crystal & symmetry & system & method & remark & result \\
\hline
alpha-Al$_2$O$_3$ & - & vacancy-Y pair (V$_{O}$–Y$_{Al}$), charge -1, spin 1/2, about C1 symmetry, nucleus: O with 3 Al at 1.80 to 1.92 Å and 1 Y at 2.27 Å, 2.27 Å from the atom with the most spin & HSE06 hybrid DFT & - & isotropic hyperfine interaction with the oxygen-17 nucleus -21.5 MHz; uniaxial hyperfine constant b of the oxygen-17 nucleus (A∥ = a + 2b) -4.81 MHz; C$_Q$(¹⁷O) 2.92 MHz; η 0.47; net spin within the atom's Voronoi cell 0.041 electrons; site-projected net spin of s character (PAW sphere) 0.002 electrons \\
β-Ga$_2$O$_3$ & - & Bi incorporated on the Ga sublattice (Bi$_{Ga}$), charge +1, spin 1/2, on the Ga site with 6 O at a mean 2.00 Å, about Cs symmetry, nucleus: O with 2 Ga at 1.84 Å and 1 Bi at 2.14 Å, 2.14 Å from the atom with the most spin & PBEsol on HSE06 geometries & - & isotropic hyperfine interaction with the oxygen-17 nucleus -79.8 MHz; uniaxial hyperfine constant b of the oxygen-17 nucleus (A∥ = a + 2b) -16.0 MHz; C$_Q$(¹⁷O) 6.77 MHz; net spin within the atom's Voronoi cell 0.104 electrons \\
ordered Hf$_{0.5}$Zr$_{0.5}$O$_2$ & No. 7 & Y-F pair (Y$_{Hf}$–F$_{O}$), polar orthorhombic phase, Hf and Zr in alternate (001) planes, charge +1, spin 1/2, on the O site with 2 Hf and 1 Zr at a mean 2.11 Å, about C1 symmetry, nucleus: O with 2 Zr at 2.09 to 2.16 Å and 1 Hf at 2.16 Å, 2.73 Å from the atom with the most spin & PBEsol on HSE06 geometries & a lower, rearranged state exists & isotropic hyperfine interaction with the oxygen-17 nucleus -4.85 MHz; uniaxial hyperfine constant b of the oxygen-17 nucleus (A∥ = a + 2b) -9.54 MHz; C$_Q$(¹⁷O) 0.89 MHz; net spin within the atom's Voronoi cell 0.061 electrons \\
monoclinic HfO$_2$ & No. 14 & Sn-N pair (Sn$_{Hf}$–N$_{O}$), charge +2, spin 1/2, on the O site with 3 Hf at a mean 2.08 Å, about C1 symmetry, nucleus: O with 3 Hf at 2.05 to 2.11 Å, 2.71 Å from the atom with the most spin & r2SCAN on HSE06 geometries & in a test radical the isotropic part was over 25% off the all-electron value & isotropic hyperfine interaction with the oxygen-17 nucleus -10.4 MHz; uniaxial hyperfine constant b of the oxygen-17 nucleus (A∥ = a + 2b) -5.47 MHz \\
MgO & Fm-3m & B on Mg's site next to Sc on Mg's site, charge +1, spin 1/2, about Cs symmetry, nucleus: O with 1 B at 1.53 Å and 5 Mg at 2.09 to 2.40 Å, 1.53 Å from the atom with the most spin, mean of 2 alike & DD-PBE0 on HSE06 geometries & - & isotropic hyperfine interaction with the oxygen-17 nucleus -56.7 MHz; uniaxial hyperfine constant b of the oxygen-17 nucleus (A∥ = a + 2b) -6.29 MHz; C$_Q$(¹⁷O) -4.31 MHz; net spin within the atom's Voronoi cell 0.043 electrons \\
monoclinic ZrO$_2$ & No. 14 & Pd incorporated on the Zr sublattice (Pd$_{Zr}$), charge -1, spin 1/2, about C1 symmetry, nucleus: O with 3 Zr at 2.09 to 2.20 Å and 1 Pd at 2.25 Å, 2.25 Å from the atom with the most spin & HSE06 hybrid DFT & - & isotropic hyperfine interaction with the oxygen-17 nucleus -73.1 MHz; uniaxial hyperfine constant b of the oxygen-17 nucleus (A∥ = a + 2b) -16.2 MHz; C$_Q$(¹⁷O) -2.17 MHz; η 0.19; net spin within the atom's Voronoi cell 0.103 electrons; site-projected net spin of s character (PAW sphere) 0.009 electrons \\
HfSiO4 & I41/amd & F on O's site next to a vacancy of O, charge 0, spin 1/2, about Cs symmetry, nucleus: O with 1 Si at 1.63 Å and 2 Hf at 2.13 to 2.24 Å, 2.97 Å from the atom with the most spin & DD-PBE0 on HSE06 geometries & this charge is never the stable one & isotropic hyperfine interaction with the oxygen-17 nucleus -6.82 MHz; uniaxial hyperfine constant b of the oxygen-17 nucleus (A∥ = a + 2b) -1.27 MHz; net spin within the atom's Voronoi cell 0.012 electrons \\
cubic Y2O3 & - & substitutional Mn on the Y site, charge -1, spin 5/2, on the Y site with 6 O at a mean 2.28 Å, about S6 symmetry, nucleus: O with 3 Y at 2.22 to 2.29 Å and 1 Mn at 2.30 Å, 2.3 Å from the atom with the most spin, mean of 6 alike & DD-PBE0 on HSE06 geometries & - & isotropic hyperfine interaction with the oxygen-17 nucleus -5.51 MHz; uniaxial hyperfine constant b of the oxygen-17 nucleus (A∥ = a + 2b) -0.85 MHz; C$_Q$(¹⁷O) -1.63 MHz; net spin within the atom's Voronoi cell 0.041 electrons \\
anatase TiO$_2$ & - & Co incorporated on the Ti sublattice (Co$_{Ti}$), charge +2, spin 3/2, about C1 symmetry, nucleus: O with 3 Ti at 1.91 to 2.00 Å, 4.19 Å from the atom with the most spin & DD-PBE0 on HSE06 geometries & a lower, rearranged state exists & isotropic hyperfine interaction with the oxygen-17 nucleus -1.92 MHz; uniaxial hyperfine constant b of the oxygen-17 nucleus (A∥ = a + 2b) -1.83 MHz; C$_Q$(¹⁷O) -1.09 MHz; net spin within the atom's Voronoi cell 0.030 electrons \\
monoclinic InGaZnO$_4$ & No. 10 & Co incorporated on the Ga sublattice (Co$_{Ga}$), Ga and Zn ordered in rows, charge -1, spin 3/2, about Cs symmetry, nucleus: O with 1 Ga at 1.85 Å, 2 Zn at 1.95 to 2.19 Å and 1 Co at 2.02 Å, 2.02 Å from the atom with the most spin, mean of 2 alike & HSE06 hybrid DFT & - & isotropic hyperfine interaction with the oxygen-17 nucleus -13.0 MHz; uniaxial hyperfine constant b of the oxygen-17 nucleus (A∥ = a + 2b) -2.15 MHz; C$_Q$(¹⁷O) 3.73 MHz; η 0.81; net spin within the atom's Voronoi cell 0.045 electrons; site-projected net spin of s character (PAW sphere) 0.004 electrons \\
hexagonal La$_2$O$_3$ & No. 164 & Cr incorporated on the La sublattice (Cr$_{La}$), charge 0, spin 3/2, about Cs symmetry, nucleus: O with 1 Cr at 1.94 Å and 3 La at 2.47 to 2.54 Å, 1.94 Å from the atom with the most spin & DD-PBE0 on HSE06 geometries & - & isotropic hyperfine interaction with the oxygen-17 nucleus -6.72 MHz; uniaxial hyperfine constant b of the oxygen-17 nucleus (A∥ = a + 2b) 2.42 MHz; C$_Q$(¹⁷O) 1.02 MHz; net spin within the atom's Voronoi cell 0.041 electrons \\
tetragonal rutile SnO$_2$ & - & N-N pair (N$_{O}$–N$_{O}$), charge 0, spin 1, about C2h symmetry, nucleus: O with 3 Sn at 2.06 to 2.08 Å, 2.92 Å from the atom with the most spin, mean of 4 alike & r2SCAN on HSE06 geometries & in a test radical the isotropic part was over 25% off the all-electron value & isotropic hyperfine interaction with the oxygen-17 nucleus -1.88 MHz; uniaxial hyperfine constant b of the oxygen-17 nucleus (A∥ = a + 2b) -2.21 MHz \\